Computed values

optPBE-vdW predicts that Al2Ti5CN2 in R-3m has a density of states within about 0.4 eV of the Fermi level of 0.456 states/eV per atom. DFT-PBEsol gives Li substituting for Cu in BaCu2Si in R-3m (1 in 16) a density of states within about 0.4 eV of the Fermi level of 0.456 states/eV per atom.